hexagonal NbW4CrN6 (space group P-6m2), AFM stacking of FM (10-10) layers; HSE06 hybrid DFT; net moment: 0.00 μB/atom